Simulation summary

Compound, Case, Functional, Remark, Initial-state ΔBE(O 1s) vs. the O mean in the defect-free film [eV], Initial-state oxygen 1s core-electron binding energy minus that of the same atom without the defect [eV]
"amorphous mixed oxide of indium, gallium and zinc in the atomic proportions 4:2:3", "O atom (bonded to 1 In and 3 Zn; 3.00 Å from the defect) at an O vacancy holding two H (charge +2; as one H on metal and a hydroxyl; the missing O was bonded to 1 In, 1 Ga and 2 Zn; nearest metals Ga at 1.8 Å, Zn at 2.1 Å, In at 2.5 Å, Zn at 2.9 Å and Zn at 3.5 Å)", r2SCAN meta-GGA, "not checked against measurements; a learned potential made the glass; without the cell's charged background, about 0.2 eV higher per unit of positive charge; with the core hole its sign may differ", -0.08, 0.33
amorphous InGaZnO4, "O atom (of a hydroxyl; neighbours Zn at 2.00 Å (which has 4 O), Zn at 2.15 Å (4 O), In at 2.18 Å (6 O); H at 0.979 Å; 0.98 Å from the defect) at interstitial H (charge +1; as a hydroxyl; nearest metals Zn at 2.5 Å, Zn at 2.5 Å, In at 2.6 Å, Zn at 2.7 Å and Ga at 3.1 Å)", r2SCAN meta-GGA, "not checked against measurements; a learned potential made the glass; includes a lasting rearrangement of the glass; without the cell's charged background, about 0.2 eV higher per unit of positive charge; with the core hole its sign may differ", 1.00, 0.46
"amorphous mixed oxide of indium, gallium and zinc in the atomic proportions 3:1:1", "O atom (bonded to 1 Ga and 2 Zn; 3.68 Å from the defect) at interstitial H (charge -1; as H on metal; nearest metals Ga at 1.7 Å, In at 1.8 Å, Zn at 2.7 Å, In at 3.2 Å and In at 3.3 Å)", r2SCAN meta-GGA, "not checked against measurements; a learned potential made the glass; usually not the lowest form at this charge; without the cell's charged background, about 0.2 eV higher per unit of positive charge; with the core hole its sign may differ", -0.20, 0.02
"amorphous mixed oxide of indium, gallium and zinc in the atomic proportions 2:1:1", "O atom (bonded to 3 In and 1 Zn; 2.90 Å from the defect) at interstitial H (charge -1; as H on metal; nearest metals Zn at 1.6 Å, In at 1.8 Å, In at 3.2 Å, In at 3.4 Å and Ga at 3.5 Å)", r2SCAN meta-GGA, "not checked against measurements; a learned potential made the glass; usually not the lowest form at this charge; includes a lasting rearrangement of the glass; without the cell's charged background, about 0.2 eV higher per unit of positive charge; with the core hole its sign may differ", -0.07, -0.17
amorphous In-Ga-Zn oxide (In:Ga:Zn = 3:1:2), "O atom (bonded to 1 In, 1 Ga and 2 Zn; 3.41 Å from the defect) at an O vacancy holding one H (charge +1; as H on metal; the missing O was bonded to 3 In and 1 Ga; nearest metals In at 2.0 Å, In at 2.2 Å, In at 2.3 Å, Ga at 2.8 Å and Zn at 3.2 Å)", r2SCAN meta-GGA, "not checked against measurements; a learned potential made the glass; without the cell's charged background, about 0.2 eV higher per unit of positive charge; with the core hole its sign may differ", 0.62, 0.04
amorphous In-Ga-Zn oxide (In:Ga:Zn = 1:3:2), "O atom (bonded to 2 In, 1 Ga and 1 Zn; to 2 In and 1 Ga without the defect; 2.58 Å from the defect) at interstitial H (charge -1; as H on metal; nearest metals Zn at 1.6 Å, Ga at 2.2 Å, Zn at 2.7 Å, Ga at 2.9 Å and In at 3.0 Å)", r2SCAN meta-GGA, "not checked against measurements; a learned potential made the glass; usually not the lowest form at this charge; without the cell's charged background, about 0.2 eV higher per unit of positive charge; with the core hole its sign may differ", -0.21, 0.15
amorphous In2O3, "O atom (bonded to 3 In; 2.69 Å from the defect) at interstitial H (charge -1; as a hydroxyl; nearest metals In at 2.7 Å, In at 2.9 Å, In at 2.9 Å, In at 3.0 Å and In at 3.2 Å)", r2SCAN meta-GGA, "not checked against measurements; a learned potential made the glass; the structure isn't a minimum in HSE06; it may ionize in a larger cell; metals trap two of the electrons, and in HSE06 such forms are almost never as stable as charge +1; includes a lasting rearrangement of the glass; without the cell's charged background, about 0.2 eV higher per unit of positive charge; with the core hole its sign may differ", -0.21, -0.16
amorphous Ga2O3, "O atom (bonded to 3 Ga; 3.72 Å from the defect) at an O vacancy holding one H (charge -1; as H on metal; the missing O was bonded to 3 Ga; nearest metals Ga at 1.7 Å, Ga at 1.9 Å, Ga at 2.2 Å, Ga at 2.7 Å and Ga at 3.2 Å)", r2SCAN meta-GGA, "not checked against measurements; a learned potential made the glass; metals trap two of the electrons, and in HSE06 such forms are almost never as stable as charge +1; without the cell's charged background, about 0.2 eV higher per unit of positive charge; with the core hole its sign may differ", 0.07, -0.09
a-In-Zn-O (cation ratio In:Zn = 1:5), "O atom (bonded to 4 Zn; 2.08 Å from the defect) at interstitial H (charge +1; as a hydroxyl; nearest metals Zn at 2.4 Å, Zn at 2.5 Å, Zn at 2.6 Å, Zn at 2.6 Å and Zn at 2.7 Å)", r2SCAN meta-GGA, "not checked against measurements; a learned potential made the glass; includes a lasting rearrangement of the glass; without the cell's charged background, about 0.2 eV higher per unit of positive charge; with the core hole its sign may differ", -0.05, 0.14
"amorphous mixed oxide of indium, gallium and zinc in the atomic proportions 5:1:6", "O atom (bonded to 2 In, 1 Ga and 1 Zn; 3.20 Å from the defect) at interstitial H (charge -1; as a hydroxyl; nearest metals Zn at 2.3 Å, Zn at 2.4 Å, In at 2.7 Å, In at 2.7 Å and In at 3.1 Å)", r2SCAN meta-GGA, "not checked against measurements; a learned potential made the glass; metals trap two of the electrons, and in HSE06 such forms are almost never as stable as charge +1; includes a lasting rearrangement of the glass; without the cell's charged background, about 0.2 eV higher per unit of positive charge; with the core hole its sign may differ", 0.30, -0.10
amorphous In-Ga-Zn oxide (In:Ga:Zn = 3:2:1), "O atom (of a hydroxyl; neighbours Ga at 1.92 Å (which has 5 O), In at 2.26 Å (6 O), In at 2.54 Å (6 O); H at 1.028 Å; 1.03 Å from the defect) at interstitial H (charge -1; as a hydroxyl; nearest metals Ga at 2.3 Å, Zn at 2.5 Å, Ga at 2.6 Å, In at 2.8 Å and In at 2.8 Å)", r2SCAN meta-GGA, "not checked against measurements; a learned potential made the glass; metals trap two of the electrons, and in HSE06 such forms are almost never as stable as charge +1; includes a lasting rearrangement of the glass; without the cell's charged background, about 0.2 eV higher per unit of positive charge; with the core hole its sign may differ", 0.79, 0.39
"amorphous mixed oxide of indium, gallium and zinc in the atomic proportions 2:1:2", "O atom (bonded to 1 In, 1 Ga and 2 Zn; to 1 In, 1 Ga and 1 Zn without the defect; 2.96 Å from the defect) at interstitial H (charge -1; as H on metal; nearest metals Zn at 1.5 Å, Zn at 1.9 Å, Zn at 2.3 Å, In at 2.7 Å and Zn at 3.3 Å)", r2SCAN meta-GGA, "not checked against measurements; a learned potential made the glass; usually not the lowest form at this charge; includes a lasting rearrangement of the glass; without the cell's charged background, about 0.2 eV higher per unit of positive charge; with the core hole its sign may differ", 0.02, 0.46
"amorphous mixed oxide of indium, gallium and zinc in the atomic proportions 10:1:1", "O atom (bonded to 3 In and 1 Zn; 3.40 Å from the defect) at an O vacancy (charge +2; the missing O was bonded to 3 In; nearest metals In at 2.1 Å, In at 2.3 Å, In at 2.5 Å, In at 2.9 Å and In at 3.4 Å)", r2SCAN meta-GGA, "not checked against measurements; a learned potential made the glass; without the cell's charged background, about 0.2 eV higher per unit of positive charge; with the core hole its sign may differ", 0.75, 0.08
a-In-Ga-O (cation ratio In:Ga = 3:1), "O atom (bonded to 3 In and 1 Ga; 2.89 Å from the defect) at an O vacancy holding one H (charge -1; as H on metal; the missing O was bonded to 3 In and 1 Ga; nearest metals In at 2.0 Å, Ga at 2.1 Å, In at 2.5 Å, In at 3.3 Å and In at 3.6 Å)", r2SCAN meta-GGA, "not checked against measurements; a learned potential made the glass; it may ionize in a larger cell; metals trap two of the electrons, and in HSE06 such forms are almost never as stable as charge +1; includes a lasting rearrangement of the glass; without the cell's charged background, about 0.2 eV higher per unit of positive charge; with the core hole its sign may differ", 0.14, -0.49
"amorphous mixed oxide of indium, gallium and zinc in the atomic proportions 1:2:1", "O atom (bonded to 1 In and 2 Ga; 3.64 Å from the defect) at interstitial H (charge -1; as a hydroxyl; nearest metals Ga at 2.3 Å, Zn at 2.3 Å, In at 2.6 Å, Ga at 2.8 Å and Ga at 3.0 Å)", r2SCAN meta-GGA, "not checked against measurements; a learned potential made the glass; it may ionize in a larger cell; metals trap two of the electrons, and in HSE06 such forms are almost never as stable as charge +1; without the cell's charged background, about 0.2 eV higher per unit of positive charge; with the core hole its sign may differ", -0.34, -0.52